Computed values

Calculations on rhombohedral ordered BaMgAgAl$_{0.25}$Ga$_{0.75}$ [R3m, #160] with DFT-r2SCAN yield a density of 4.755 g/cm3, a mean NN distance of 2.900 Å, an a-axis lattice constant of 9.472 Å, a c lattice constant of 17.72 Å, an average distance from Ga to its 6 nearest neighbors of 2.848 Å and an average distance from Al to its 6 nearest neighbors of 2.823 Å.

With MS-B86bl, we obtain for monoclinic yttrium ruthenium antimonide Y$_{3}$Ru$_{4}$Sb [C2/m, #12] a DOS near E$_{F}$ (about ±0.4 eV) of 0.559 states/eV per atom.

With vdW-DF2, we obtain for BaCaMgAu2 [I-4m2] a DOS near E$_{F}$ (about ±0.4 eV) of 0.616 states/eV per atom.

With rev-vdW-DF2, we obtain for a two-dimensional crystal of monoclinic gallium selenide GaSe [C2/m, #12] (1-layer) an electron affinity (EA) of 3.9 eV. In the lab, GaSe (phase not stated) shows an electron affinity of 3.35 eV.

With SOGGA11, we obtain for Li substituting for Cu in CuAl7 [P4/mmm] (1 in 4) (remark: doubtful: it includes the strain energy of another functional's geometry) a substitutional energy of -0.6 eV.

With MACE-MPA-0 (machine-learned potential), we obtain for $\mathrm{Ge_{P}}$ in trigonal ordered Ga$_{0.25}$Al$_{0.75}$P$_{0.25}$As$_{0.75}$ [P3m1, #156] (1/4 substitution) a substitutional energy of 1.6 eV.

Calculations on a (11-20)-oriented rhombohedral ZnInAsTe surface [R3m, #160] (thickness t = 10.7 Å) with MS0 yield an electron affinity (EA) of 4.1 eV.

With DFT-HSE06, we obtain for neutral $\mathrm{Cu_{i}}$ in tetragonal La$_{3}$Si$_{2}$N$_{3}$O$_{4}$ [I-4m2, #119] (supercell of 60 atoms) a calculated width of the largest electronic gap close to E$_{F}$ of 2.095 eV and a calculated occupied-unoccupied gap of 0.000 eV.

With HSE03, we obtain for the (11-20) surface of Ti4CuAl3 [R3m] (5.7 Å film) (remark: doubtful: the cells may differ in a second way, such as a distortion that only some of them made, so their differences needn't come from the stated change) a DOS near E$_{F}$ (about ±0.2 eV) of 0.532 states/eV per atom.

With DFT-HSE06, we obtain for monoclinic intermetallic MgGa$_{5}$ [C2/m, #12] a DOS near E$_{F}$ (about ±0.4 eV) of 0.326 states/eV per atom.

With DFT-PBEsol, we obtain for the (101) surface of MoPt3Cu2 [P4/mmm] (8.0 Å film) a workfunction of 5.2 eV.

Calculations on tetragonal ordered Sn$_{0.0625}$Si$_{0.4375}$Ge$_{0.5}$ [P-42m, #111] with mBJ yield a calculated width of the largest electronic gap close to E$_{F}$ of 1.050 eV and a calculated occupied-unoccupied gap of 1.050 eV.